Relaxed structures from a DFT study of Re on Al's site in GaAlSb2 (P-4m2)

They can include metastable forms and reference structures, such as a clean host or a free molecule. Learned potentials proposed many of the starting structures, and made any amorphous part.

A periodic cell (Al23Ga24ReSb48), relaxed in r2SCAN+rVV10 with forces of up to 0.20 eV/Å left:
96
Lattice="8.6766 0 -12.2576 4.3383 13.0149 -6.1288 8.6766 4.3383 12.2576" pbc="T T T"
Sb 10.844 8.678 -13.786
Sb 10.843 13.011 -13.781
Sb 15.18 13.081 -13.82
Ga 8.694 4.337 -12.255
Ga 13.013 8.679 -12.266
Ga 8.676 13.011 -12.256
Ga 13.012 13.026 -12.256
Sb 8.75 2.176 -10.68
Sb 8.681 6.514 -10.74
Sb 13.019 6.516 -10.736
Sb 8.674 10.846 -10.733
Sb 13.018 10.847 -10.736
Sb 17.36 15.186 -10.731
Re 10.854 2.146 -9.21
Al 6.523 2.167 -9.181
Al 6.514 6.503 -9.197
Al 10.849 6.489 -9.206
Al 10.842 10.849 -9.19
Al 15.185 10.844 -9.194
Al 15.191 15.181 -9.194
Sb 10.846 4.245 -7.706
Sb 6.503 4.339 -7.651
Sb 6.507 8.675 -7.657
Sb 10.852 8.662 -7.659
Sb 15.187 8.675 -7.657
Sb 6.504 13.013 -7.654
Sb 15.18 13.015 -7.653
Sb 10.837 13.024 -7.644
Ga 8.676 4.328 -6.135
Ga 13.011 4.327 -6.138
Ga 8.678 8.669 -6.135
Ga 13.02 8.67 -6.132
Ga 4.346 13.017 -6.121
Ga 8.659 13.017 -6.119
Ga 13.013 13.008 -6.127
Ga 17.35 13.014 -6.131
Sb 4.334 2.171 -4.61
Sb 8.681 2.177 -4.598
Sb 4.339 6.513 -4.607
Sb 8.68 6.5 -4.608
Sb 13.015 6.506 -4.606
Sb 4.337 10.843 -4.612
Sb 8.676 10.838 -4.608
Sb 13.019 10.839 -4.602
Sb 17.352 10.85 -4.607
Sb 12.997 15.184 -4.609
Sb 17.344 15.184 -4.603
Al 6.503 2.165 -3.069
Al 6.505 6.505 -3.062
Al 10.848 6.497 -3.066
Al 15.187 6.501 -3.067
Al 10.846 10.837 -3.067
Al 15.19 10.835 -3.058
Al 6.503 10.853 -3.075
Al 10.836 15.177 -3.051
Al 15.17 15.181 -3.067
Al 19.52 15.183 -3.069
Sb 2.17 4.338 -1.534
Sb 6.508 4.329 -1.519
Sb 10.851 4.334 -1.52
Sb 15.187 4.342 -1.515
Sb 6.51 8.685 -1.523
Sb 10.855 8.669 -1.527
Sb 15.189 8.665 -1.514
Sb 10.851 13.006 -1.523
Sb 15.182 13.014 -1.526
Ga 4.327 4.344 0.002
Ga 8.681 4.336 0
Ga 13.019 4.335 0.004
Ga 8.685 8.67 -0.006
Ga 13.02 8.678 0.002
Ga 8.677 13.021 -0.011
Ga 13.018 13.012 0
Ga 17.354 13.017 -0.006
Sb 8.689 6.508 1.524
Sb 13.035 6.512 1.52
Sb 8.671 10.847 1.511
Sb 13.018 10.851 1.525
Sb 13.013 15.185 1.521
Sb 4.275 2.177 1.57
Al 6.515 6.503 3.06
Al 10.863 6.502 3.062
Al 10.843 10.84 3.055
Al 10.85 15.184 3.068
Al 15.181 15.181 3.062
Sb 6.509 4.338 4.605
Sb 10.845 4.336 4.607
Sb 10.843 8.674 4.603
Sb 10.84 13.009 4.599
Ga 8.678 4.337 6.13
Ga 8.676 8.676 6.129
Ga 13.011 8.678 6.13
Ga 13.012 13.01 6.118
Sb 8.679 6.51 7.651
Al 10.845 6.502 9.191
Al 10.846 10.846 9.189

A periodic cell (Al23Ga24ReSb48, charge +2, atomic moments summing to 1.7 μB), relaxed in r2SCAN+rVV10:
96
Lattice="8.6766 0 -12.2576 4.3383 13.0149 -6.1288 8.6766 4.3383 12.2576" pbc="T T T"
Sb 10.843 8.677 -13.788
Sb 10.825 13.006 -13.783
Sb 15.182 13.073 -13.798
Ga 8.692 4.387 -12.281
Ga 13.011 8.691 -12.278
Ga 12.959 13.037 -12.238
Sb 8.739 2.171 -10.71
Sb 8.666 6.523 -10.735
Sb 13.036 6.527 -10.736
Sb 8.676 10.842 -10.737
Sb 13.024 10.849 -10.737
Sb 17.359 15.193 -10.713
Al 6.5 2.168 -9.161
Re 10.847 2.167 -9.196
Al 10.85 6.523 -9.235
Al 10.837 10.843 -9.197
Al 15.186 10.853 -9.188
Al 15.189 15.184 -9.175
Sb 6.49 4.349 -7.661
Sb 10.843 4.282 -7.682
Sb 6.503 8.677 -7.655
Sb 15.193 8.68 -7.658
Sb 6.505 13.016 -7.674
Sb 10.856 8.663 -7.646
Sb 10.853 13.018 -7.638
Sb 15.185 13.015 -7.646
Ga 8.654 12.966 -6.15
Ga 8.621 4.325 -6.115
Ga 13.065 4.324 -6.118
Ga 8.671 8.666 -6.144
Ga 13.031 8.677 -6.136
Ga 4.357 12.964 -6.146
Ga 13.024 13.002 -6.118
Ga 17.352 13.012 -6.125
Sb 4.332 2.171 -4.618
Sb 8.678 2.175 -4.586
Sb 4.339 6.507 -4.61
Sb 8.688 6.506 -4.609
Sb 13.002 6.508 -4.618
Sb 4.322 10.829 -4.6
Sb 8.689 10.828 -4.603
Sb 13.026 10.831 -4.6
Sb 17.351 10.843 -4.612
Sb 12.989 15.18 -4.618
Sb 17.33 15.175 -4.603
Al 6.486 2.169 -3.063
Al 6.499 6.509 -3.07
Al 10.849 6.497 -3.059
Al 15.187 6.495 -3.079
Al 6.506 10.837 -3.1
Al 10.86 10.834 -3.065
Al 15.198 10.839 -3.058
Al 19.518 10.858 -3.08
Al 15.16 15.184 -3.062
Al 19.499 15.18 -3.069
Al 10.853 15.183 -3.03
Sb 2.167 4.339 -1.545
Sb 6.515 4.333 -1.512
Sb 10.851 4.337 -1.515
Sb 15.18 4.352 -1.508
Sb 6.521 8.689 -1.521
Sb 10.856 8.67 -1.529
Sb 15.179 8.655 -1.522
Sb 10.857 13.003 -1.528
Sb 15.178 13.012 -1.53
Ga 8.685 4.343 0.009
Ga 13.014 4.328 0.014
Ga 4.318 4.391 -0.026
Ga 8.694 8.673 -0.007
Ga 13.018 8.678 0.002
Ga 8.725 13.036 0.023
Ga 13.026 13.012 0.006
Ga 17.351 13.027 -0.019
Sb 4.282 2.17 1.541
Sb 8.698 6.512 1.521
Sb 13.038 6.507 1.512
Sb 8.662 10.842 1.51
Sb 13.008 10.846 1.519
Sb 13.014 15.181 1.519
Al 6.532 6.52 3.06
Al 10.868 6.512 3.065
Al 10.841 10.859 3.053
Al 15.172 10.854 3.059
Al 10.869 15.188 3.081
Al 15.182 15.17 3.054
Sb 10.838 4.341 4.596
Sb 6.525 4.351 4.596
Sb 10.838 8.685 4.589
Sb 10.837 13.016 4.605
Ga 8.689 4.335 6.137
Ga 12.992 4.335 6.133
Ga 8.682 8.68 6.123
Ga 12.993 8.68 6.125
Ga 13.01 13.004 6.115
Sb 8.672 6.509 7.639
Al 10.839 6.509 9.174

A periodic cell (Al23Ga24ReSb48), relaxed in r2SCAN+rVV10 with forces of up to 0.26 eV/Å left:
96
Lattice="8.6766 0 -12.2576 4.3383 13.0149 -6.1288 8.6766 4.3383 12.2576" pbc="T T T"
Sb 10.85 8.677 -13.782
Sb 10.846 13.014 -13.777
Sb 15.189 13.075 -13.842
Ga 8.691 4.335 -12.254
Ga 8.681 8.678 -12.262
Ga 13.019 8.681 -12.261
Ga 8.676 13.012 -12.256
Ga 13.023 13.027 -12.266
Sb 8.748 2.165 -10.688
Sb 8.675 6.51 -10.741
Sb 13.025 6.509 -10.744
Sb 8.677 10.843 -10.735
Sb 13.016 10.854 -10.74
Sb 17.359 15.181 -10.727
Al 6.521 2.17 -9.179
Re 10.841 2.188 -9.176
Al 6.51 6.507 -9.195
Al 10.85 6.505 -9.216
Al 6.508 10.843 -9.196
Al 10.844 10.838 -9.195
Al 15.184 10.844 -9.197
Al 15.184 15.181 -9.194
Sb 6.505 4.342 -7.651
Sb 10.847 4.29 -7.698
Sb 6.508 8.675 -7.655
Sb 10.846 8.663 -7.652
Sb 15.187 8.675 -7.654
Sb 6.508 13.013 -7.659
Sb 15.182 13.011 -7.654
Sb 10.841 13.006 -7.647
Ga 8.676 4.324 -6.133
Ga 13.017 4.323 -6.137
Ga 4.34 8.67 -6.133
Ga 8.677 8.671 -6.133
Ga 13.017 8.67 -6.132
Ga 4.35 13.011 -6.123
Ga 8.665 13.009 -6.123
Ga 13.014 13.01 -6.128
Ga 17.351 13.012 -6.13
Sb 4.34 2.167 -4.606
Sb 8.669 2.166 -4.597
Sb 4.338 6.504 -4.607
Sb 8.684 6.5 -4.614
Sb 13.01 6.497 -4.616
Sb 4.33 10.837 -4.61
Sb 8.683 10.836 -4.609
Sb 13.017 10.838 -4.609
Sb 17.35 10.842 -4.609
Sb 13.001 15.18 -4.606
Sb 17.348 15.182 -4.607
Al 2.17 2.17 -3.065
Al 6.502 2.167 -3.055
Al 6.508 6.509 -3.071
Al 10.848 6.505 -3.066
Al 15.178 6.5 -3.066
Al 6.506 10.845 -3.083
Al 10.848 10.841 -3.066
Al 15.186 10.841 -3.062
Al 19.521 10.85 -3.069
Al 15.175 15.182 -3.065
Al 19.518 15.186 -3.064
Sb 2.172 4.342 -1.53
Sb 6.503 4.343 -1.519
Sb 10.848 4.336 -1.524
Sb 15.189 4.338 -1.515
Sb 6.511 8.681 -1.527
Sb 10.849 8.673 -1.523
Sb 15.191 8.668 -1.521
Sb 10.851 13.008 -1.523
Sb 15.184 13.013 -1.524
Ga 4.329 4.332 0.007
Ga 8.678 4.334 -0.002
Ga 13.017 4.337 0.002
Ga 8.679 8.673 -0.003
Ga 13.02 8.672 0
Ga 8.677 13.025 -0.01
Ga 13.018 13.01 0.002
Sb 8.683 6.503 1.52
Sb 13.03 6.505 1.526
Sb 8.673 10.848 1.511
Sb 13.016 10.841 1.522
Sb 13.015 15.181 1.521
Sb 4.265 2.16 1.574
Al 6.496 2.167 3.077
Al 6.513 6.507 3.061
Al 10.854 6.507 3.065
Al 10.842 10.85 3.057
Al 10.852 15.184 3.07
Sb 6.515 4.341 4.605
Sb 10.846 4.336 4.605
Sb 10.845 8.68 4.6
Sb 10.844 13.013 4.607
Ga 8.68 4.337 6.132
Ga 8.678 8.672 6.128
Ga 13.013 8.675 6.129
Sb 8.674 6.506 7.655

A periodic cell (Al23Ga24ReSb48, charge -1, atomic moments summing to 0.6 μB), relaxed in r2SCAN+rVV10 with forces of up to 0.12 eV/Å left:
96
Lattice="8.6766 0 -12.2576 4.3383 13.0149 -6.1288 8.6766 4.3383 12.2576" pbc="T T T"
Al 10.843 6.501 -15.301
Al 10.856 10.851 -15.314
Sb 15.183 13.143 -13.886
Sb 10.849 8.679 -13.771
Sb 10.847 13.018 -13.773
Ga 8.681 13.015 -12.251
Ga 13.054 13.019 -12.289
Ga 8.673 0.029 -12.222
Ga 8.671 4.316 -12.226
Ga 8.677 8.68 -12.249
Ga 13.021 8.671 -12.246
Sb 8.667 6.512 -10.735
Sb 13.006 6.501 -10.732
Sb 8.673 10.849 -10.723
Sb 13.014 10.85 -10.74
Sb 17.355 15.176 -10.748
Sb 8.645 2.174 -10.636
Re 10.861 2.18 -9.308
Al 6.503 6.502 -9.186
Al 10.836 6.475 -9.192
Al 10.852 10.835 -9.192
Al 15.183 10.838 -9.2
Al 6.503 10.854 -9.175
Sb 10.832 4.215 -7.747
Sb 10.844 8.656 -7.654
Sb 15.184 8.673 -7.652
Sb 10.847 13.008 -7.652
Sb 15.193 13.012 -7.663
Sb 6.499 4.339 -7.638
Sb 6.503 8.674 -7.647
Sb 6.504 13.021 -7.631
Ga 8.706 4.336 -6.153
Ga 12.974 4.32 -6.165
Ga 4.333 4.336 -6.117
Ga 4.337 8.673 -6.118
Ga 8.678 8.669 -6.126
Ga 13.013 8.669 -6.129
Ga 8.684 13.022 -6.11
Ga 13.026 13.011 -6.141
Ga 17.357 13.01 -6.129
Sb 4.337 2.167 -4.593
Sb 8.675 2.168 -4.622
Sb 4.333 6.504 -4.591
Sb 8.677 6.502 -4.607
Sb 13.011 6.492 -4.62
Sb 4.342 10.845 -4.602
Sb 8.687 10.836 -4.609
Sb 13.018 10.844 -4.613
Sb 17.354 10.844 -4.597
Sb 13.061 15.181 -4.621
Sb 17.37 15.18 -4.606
Al 6.52 2.164 -3.066
Al 10.846 2.165 -3.084
Al 6.512 6.514 -3.059
Al 10.849 6.508 -3.072
Al 15.172 6.504 -3.066
Al 15.181 10.842 -3.06
Al 6.516 10.877 -3.066
Al 10.851 10.852 -3.065
Al 10.918 15.18 -3.054
Al 15.208 15.186 -3.062
Al 2.169 2.169 -3.048
Sb 2.166 4.333 -1.501
Sb 6.508 4.335 -1.525
Sb 10.85 4.332 -1.537
Sb 15.191 4.342 -1.516
Sb 6.505 8.696 -1.529
Sb 10.842 8.677 -1.529
Sb 15.186 8.67 -1.518
Sb 10.853 13.013 -1.514
Sb 15.188 13.015 -1.521
Ga 4.344 4.314 0.022
Ga 8.685 4.337 -0.011
Ga 13.013 4.333 -0.006
Ga 8.674 8.673 -0.001
Ga 13.009 8.676 -0.004
Ga 8.641 13.015 -0.036
Ga 13.018 13.012 0.005
Sb 8.661 6.503 1.521
Sb 12.967 6.503 1.512
Sb 8.673 10.847 1.512
Sb 13.012 10.843 1.527
Sb 13.011 15.18 1.534
Sb 4.387 2.158 1.59
Al 6.495 6.499 3.067
Al 10.819 6.505 3.07
Al 15.111 6.511 3.078
Al 10.837 10.843 3.062
Al 10.834 15.188 3.067
Sb 6.506 4.333 4.61
Sb 10.844 4.337 4.615
Sb 10.839 8.677 4.611
Sb 10.849 13.013 4.605
Ga 8.67 4.334 6.137
Ga 8.672 8.672 6.137
Sb 8.676 6.503 7.663

A periodic cell (Al23Ga24ReSb48, charge +1, atomic moments summing to 0.8 μB), relaxed in r2SCAN+rVV10:
96
Lattice="8.6766 0 -12.2576 4.3383 13.0149 -6.1288 8.6766 4.3383 12.2576" pbc="T T T"
Sb 10.846 8.678 -13.782
Sb 10.836 13.006 -13.776
Sb 15.185 13.078 -13.814
Ga 8.691 4.357 -12.267
Ga 13.016 8.686 -12.267
Ga 12.993 13.026 -12.248
Sb 8.74 2.17 -10.699
Sb 8.668 6.515 -10.738
Sb 13.033 6.516 -10.739
Sb 8.676 10.842 -10.733
Sb 13.021 10.847 -10.732
Sb 17.359 15.187 -10.72
Al 6.508 2.167 -9.158
Re 10.844 2.171 -9.195
Al 10.849 6.512 -9.232
Al 10.841 10.837 -9.196
Al 15.185 10.849 -9.187
Al 15.186 15.183 -9.185
Sb 6.495 4.348 -7.653
Sb 10.846 4.279 -7.689
Sb 6.504 8.675 -7.651
Sb 15.19 8.677 -7.653
Sb 6.504 13.013 -7.665
Sb 10.851 8.657 -7.649
Sb 10.844 13.012 -7.646
Sb 15.182 13.015 -7.646
Ga 8.651 4.324 -6.129
Ga 13.033 4.328 -6.124
Ga 8.674 8.663 -6.136
Ga 13.024 8.67 -6.132
Ga 4.351 12.995 -6.131
Ga 8.659 12.988 -6.137
Ga 13.015 13.003 -6.123
Ga 17.352 13.012 -6.126
Sb 4.332 2.171 -4.613
Sb 8.674 2.17 -4.595
Sb 4.338 6.506 -4.607
Sb 8.683 6.5 -4.608
Sb 13.005 6.504 -4.608
Sb 4.323 10.835 -4.605
Sb 8.687 10.83 -4.608
Sb 13.021 10.832 -4.603
Sb 17.351 10.844 -4.607
Sb 12.986 15.18 -4.614
Sb 17.333 15.177 -4.602
Al 6.492 2.167 -3.065
Al 6.503 6.513 -3.069
Al 10.845 6.5 -3.058
Al 15.184 6.499 -3.072
Al 6.505 10.844 -3.099
Al 10.854 10.837 -3.065
Al 15.192 10.839 -3.059
Al 19.52 10.856 -3.071
Al 15.16 15.184 -3.062
Al 19.506 15.182 -3.065
Al 10.844 15.184 -3.029
Sb 2.171 4.342 -1.536
Sb 6.51 4.337 -1.519
Sb 10.85 4.335 -1.516
Sb 15.184 4.347 -1.512
Sb 6.517 8.693 -1.523
Sb 10.854 8.672 -1.525
Sb 15.186 8.661 -1.522
Sb 10.854 13.004 -1.522
Sb 15.184 13.013 -1.527
Ga 8.68 4.34 0.003
Ga 13.017 4.33 0.009
Ga 4.327 4.359 -0.009
Ga 8.688 8.676 -0.003
Ga 13.022 8.677 0.001
Ga 8.699 13.028 0.007
Ga 13.025 13.011 0.003
Ga 17.355 13.022 -0.008
Ga 17.341 17.35 0.005
Sb 8.694 6.509 1.522
Sb 13.042 6.506 1.518
Sb 8.667 10.845 1.515
Sb 13.01 10.845 1.522
Sb 13.014 15.179 1.521
Sb 4.277 2.165 1.555
Al 6.525 6.513 3.062
Al 10.867 6.509 3.065
Al 10.841 10.854 3.057
Al 15.177 10.851 3.062
Al 10.861 15.187 3.076
Al 15.182 15.174 3.061
Sb 6.516 4.349 4.608
Sb 10.843 4.339 4.602
Sb 10.839 8.681 4.595
Sb 10.841 13.015 4.606
Ga 8.685 4.334 6.135
Ga 8.679 8.677 6.128
Ga 12.999 8.679 6.127
Ga 13.012 13.007 6.123
Sb 8.674 6.507 7.646
Al 10.841 6.508 9.185

A periodic cell (Al11Ga12ReSb24, charge +2, net moment 2 μB), relaxed in HSE06:
48
Lattice="-4.3383 -8.6766 -6.1288 4.3383 -8.6766 6.1288 -8.6766 4.3383 6.1288" pbc="T T T"
Al -6.517 -6.504 -3.014
Re -2.169 -6.497 -3.003
Sb -2.185 -8.674 -1.562
Sb -2.18 -4.323 -1.554
Sb -2.161 -13.021 -1.508
Sb -6.524 -8.69 -1.538
Sb -6.529 -4.311 -1.521
Ga -4.337 -13.013 -0.002
Ga -4.391 -8.668 0.022
Ga -8.717 -4.386 -0.022
Ga -4.379 -4.357 0.015
Sb -4.322 -10.849 1.514
Sb -0.006 -10.826 1.537
Sb -8.668 -6.524 1.517
Sb -4.325 -6.513 1.537
Sb -0.011 -6.503 1.545
Sb -4.373 -2.17 1.513
Sb -0.033 -2.178 1.533
Sb 0.074 -15.18 1.585
Sb -8.775 -2.173 1.569
Al -6.498 -10.832 3.041
Al -10.844 -6.552 3.008
Al -2.174 -10.829 3.067
Al -6.506 -6.506 3.054
Al -2.175 -6.506 3.084
Al -6.52 -2.187 3.098
Al -2.207 -2.181 3.065
Sb -6.517 -13.003 4.568
Sb -6.497 -8.679 4.583
Sb -2.171 -8.684 4.612
Sb 2.165 -8.66 4.631
Sb -6.5 -4.359 4.598
Sb -2.16 -4.337 4.595
Sb -6.495 0.006 4.583
Ga -0.01 -8.676 6.139
Ga -8.641 -8.619 6.119
Ga -4.351 -8.63 6.114
Ga -8.649 -4.314 6.13
Ga -4.324 -4.331 6.117
Ga -8.641 -0.016 6.125
Ga -4.345 -0.028 6.131
Ga -8.651 4.295 6.114
Sb 0.04 -6.505 7.644
Sb -4.303 -6.493 7.653
Sb -4.335 -2.185 7.658
Al -6.482 -6.448 9.142
Al -2.131 -6.51 9.183
Al -6.498 -2.165 9.182

A periodic cell (Al11Ga12ReSb24), relaxed in HSE06:
48
Lattice="-4.3383 -8.6766 -6.1288 4.3383 -8.6766 6.1288 -8.6766 4.3383 6.1288" pbc="T T T"
Al -6.493 -6.513 -3.047
Re -2.166 -6.52 -3.041
Sb -2.175 -8.659 -1.582
Sb -2.179 -4.391 -1.579
Sb -2.161 -13.029 -1.526
Sb -6.51 -8.691 -1.543
Sb -6.526 -4.335 -1.526
Ga -4.337 -8.689 -0.004
Ga -4.345 -4.361 -0.01
Ga -8.705 -4.348 -0.001
Sb -4.331 -10.862 1.515
Sb 0.002 -10.864 1.52
Sb -8.683 -6.528 1.503
Sb -4.343 -6.522 1.524
Sb -0.005 -6.524 1.521
Sb -4.357 -2.185 1.513
Sb -0.016 -2.195 1.511
Sb 0.081 -15.201 1.585
Sb -8.753 -2.182 1.577
Al -10.853 -6.537 3.029
Al -6.519 -6.51 3.048
Al -6.504 -10.852 3.05
Al -2.165 -10.856 3.059
Al -2.172 -6.515 3.058
Al -6.519 -2.189 3.068
Al -2.183 -2.179 3.053
Sb -6.513 -13.028 4.57
Sb -6.502 -8.681 4.575
Sb -2.167 -8.689 4.588
Sb 2.183 -8.691 4.606
Sb -6.503 -4.356 4.594
Sb -2.158 -4.346 4.585
Sb -6.507 -0.012 4.582
Ga -8.652 -8.69 6.123
Ga -4.342 -8.697 6.119
Ga 0.003 -8.695 6.121
Ga -8.684 -4.356 6.11
Ga 0.005 -4.358 6.128
Ga -4.328 -4.348 6.118
Ga -8.682 -0.023 6.105
Ga -4.343 -0.026 6.116
Ga -8.657 4.315 6.132
Sb -4.321 -6.522 7.637
Sb 0.029 -6.532 7.648
Sb -4.339 -2.188 7.65
Al -6.491 -6.508 9.161
Al -2.151 -6.526 9.177
Al -6.512 -2.182 9.183

A periodic cell (Al11Ga12ReSb24, charge -1, net moment 1 μB), relaxed in HSE06:
48
Lattice="-4.3383 -8.6766 -6.1288 4.3383 -8.6766 6.1288 -8.6766 4.3383 6.1288" pbc="T T T"
Ga -4.341 -8.675 -6.107
Al -6.577 -6.516 -3.06
Sb -2.163 -8.574 -1.627
Sb -2.173 -4.475 -1.622
Sb -2.156 -13.016 -1.53
Sb -6.501 -8.686 -1.535
Sb -6.52 -4.348 -1.529
Ga 0.004 -13.052 0.027
Ga -4.295 -8.683 -0.031
Ga -0.038 -8.695 -0.04
Ga -4.305 -4.355 -0.04
Ga -0.041 -4.36 -0.043
Ga -8.675 -4.332 0.028
Sb -4.345 -10.856 1.516
Sb -0.013 -10.859 1.512
Sb -8.665 -6.531 1.523
Sb -4.345 -6.514 1.51
Sb 0.004 -6.528 1.509
Sb -4.287 -2.188 1.507
Sb 0.023 -2.189 1.498
Sb -0.034 -15.206 1.609
Sb -8.64 -2.187 1.608
Al -2.166 -6.516 3.042
Re -10.847 -2.18 2.956
Al -6.51 -10.859 3.068
Al -2.175 -10.864 3.059
Al 2.152 -10.892 3.059
Al -10.838 -6.495 3.057
Al -6.499 -6.522 3.071
Al 2.157 -6.522 3.066
Al -6.432 -2.184 3.061
Al -2.132 -2.17 3.053
Sb -6.508 -13.021 4.612
Sb -6.507 -8.695 4.609
Sb -2.17 -8.684 4.582
Sb 2.175 -8.708 4.595
Sb -6.503 -4.348 4.597
Sb -2.167 -4.348 4.583
Sb -6.511 -0.019 4.593
Ga -4.326 -8.722 6.148
Ga 0 -8.694 6.12
Ga -4.336 -4.357 6.127
Ga 0.001 -4.348 6.121
Ga -4.339 -0.017 6.119
Sb -4.353 -6.529 7.65
Sb -0.049 -6.522 7.642
Sb -4.344 -2.184 7.653
Al -2.198 -6.517 9.205

A periodic cell (Al11Ga12ReSb24, charge +4), relaxed in HSE06 with forces of up to 0.11 eV/Å left:
48
Lattice="-4.3383 -8.6766 -6.1288 4.3383 -8.6766 6.1288 -8.6766 4.3383 6.1288" pbc="T T T"
Re -2.195 -6.459 -3.06
Al -6.576 -6.5 -3.008
Sb -2.185 -8.554 -1.568
Sb -2.171 -13.005 -1.507
Sb -6.527 -8.692 -1.514
Sb -2.131 -4.358 -1.54
Sb -6.522 -4.31 -1.516
Ga -8.706 -4.399 -0.056
Ga -4.388 -8.679 0.013
Ga -4.372 -4.366 -0.006
Sb -4.317 -10.845 1.515
Sb -0.014 -10.814 1.547
Sb -8.687 -6.516 1.537
Sb -4.334 -6.499 1.543
Sb -4.361 -2.184 1.497
Sb 0.035 -15.191 1.619
Sb 0.003 -6.49 1.561
Sb -8.79 -2.185 1.584
Sb -0.01 -2.161 1.566
Al -6.485 -10.837 3.026
Al -6.516 -6.522 3.032
Al -2.206 -2.179 3.046
Al -2.176 -10.829 3.058
Al -10.836 -6.518 3.055
Al -2.177 -6.527 3.06
Al -6.5 -2.196 3.067
Sb -6.524 -13.002 4.571
Sb -6.516 -8.676 4.591
Sb -2.171 -8.688 4.634
Sb 2.163 -8.666 4.632
Sb -6.488 -4.356 4.609
Sb -2.152 -4.335 4.611
Sb -6.489 -0.012 4.573
Ga -0.001 -8.678 6.129
Ga -8.651 -8.616 6.108
Ga -4.357 -8.639 6.09
Ga -4.31 -4.362 6.104
Ga 0.009 -4.351 6.122
Ga -8.62 -4.324 6.129
Ga -8.604 -0.001 6.138
Ga -4.358 -0.025 6.128
Ga -8.655 4.298 6.094
Sb 0.011 -6.517 7.64
Sb -4.314 -6.518 7.67
Sb -4.328 -2.186 7.673
Al -6.487 -6.468 9.159
Al -2.143 -6.506 9.177
Al -6.479 -2.173 9.196

A periodic cell (Al11Ga12ReSb24, charge -2, net moment 2 μB), relaxed in HSE06:
48
Lattice="-4.3383 -8.6766 -6.1288 4.3383 -8.6766 6.1288 -8.6766 4.3383 6.1288" pbc="T T T"
Al -6.497 -6.509 -3.087
Al -2.172 -10.753 -3.034
Sb -2.19 -12.975 -1.561
Sb -2.171 -4.502 -1.572
Sb -6.483 -8.655 -1.509
Sb -2.157 -8.53 -1.535
Sb -6.482 -4.357 -1.525
Ga -0.011 -17.319 0.009
Ga -0.03 -13.046 -0.01
Ga -8.681 -8.659 -0.007
Ga -4.285 -8.692 0.025
Ga -0.039 -8.703 0.019
Ga -8.65 -4.307 0.005
Ga -4.286 -4.317 0.003
Ga -0.058 -4.306 -0.005
Sb 0.012 -10.887 1.526
Sb -8.682 -6.495 1.533
Sb -4.348 -6.494 1.533
Sb 0.017 -6.498 1.511
Sb 0.018 -2.135 1.525
Sb 0.021 -15.171 1.55
Sb -4.35 -10.873 1.558
Sb -8.703 -2.166 1.562
Sb -4.325 -2.147 1.552
Al -2.154 -6.488 3.042
Re -10.855 -2.19 2.994
Al -6.521 -10.861 3.086
Al -2.152 -10.872 3.068
Al 2.162 -10.939 3.09
Al -6.509 -6.501 3.079
Al 2.152 -6.504 3.075
Al -6.515 -2.151 3.056
Al -2.145 -2.134 3.073
Sb -6.51 -13.03 4.612
Sb -6.516 -8.679 4.602
Sb -2.15 -8.665 4.56
Sb 2.179 -8.711 4.574
Sb -6.53 -4.323 4.606
Sb -2.176 -4.325 4.595
Sb -6.533 0.007 4.61
Ga -4.312 -8.721 6.115
Ga 0.009 -8.682 6.119
Ga -4.357 -4.348 6.131
Ga -0.005 -4.341 6.132
Sb -4.359 -6.532 7.644
Sb -0.018 -6.516 7.653
Sb -4.347 -2.165 7.654
Al -2.192 -6.512 9.191

A periodic cell (Al11Ga12ReSb24, charge -4, net moment 2 μB), relaxed in HSE06:
48
Lattice="-4.3383 -8.6766 -6.1288 4.3383 -8.6766 6.1288 -8.6766 4.3383 6.1288" pbc="T T T"
Al -6.512 -6.531 -3.109
Al -2.18 -10.751 -2.99
Sb -2.151 -4.524 -1.659
Sb -2.207 -12.992 -1.553
Sb -2.131 -8.475 -1.646
Sb -6.466 -8.643 -1.481
Sb -6.443 -4.391 -1.542
Ga -0.056 -17.307 0.016
Ga -0.046 -13.104 0.022
Ga -4.205 -8.711 -0.003
Ga -0.083 -8.721 -0.009
Ga -8.675 -8.643 0.01
Ga -8.604 -4.306 0.023
Ga -4.218 -4.295 -0.025
Ga -0.106 -4.253 -0.009
Sb -0.015 -10.916 1.517
Sb -4.347 -6.489 1.499
Sb 0.028 -6.484 1.455
Sb 0.026 -15.214 1.582
Sb -4.372 -10.895 1.575
Sb -8.685 -6.493 1.572
Sb -8.644 -2.176 1.58
Sb -4.303 -2.116 1.564
Sb 0.031 -2.1 1.556
Re -10.814 -2.163 2.901
Al -2.139 -6.482 2.998
Al -6.521 -10.879 3.126
Al -2.163 -10.904 3.066
Al 2.1 -10.932 3.115
Al -6.483 -6.51 3.088
Al 2.128 -6.499 3.065
Al -6.477 -2.127 3.073
Al -2.134 -2.103 3.087
Sb -2.146 -8.66 4.517
Sb -6.514 -8.682 4.635
Sb 2.133 -8.697 4.553
Sb -6.529 -4.316 4.607
Sb -2.182 -4.325 4.585
Sb -6.545 0.02 4.64
Sb -6.512 -13.042 4.665
Ga -4.285 -8.734 6.138
Ga -0.014 -8.67 6.114
Ga -4.361 -4.36 6.144
Ga -0.022 -4.353 6.145
Sb -4.405 -6.537 7.672
Sb -0.068 -6.523 7.665
Sb -4.343 -2.166 7.669
Al -2.23 -6.502 9.215
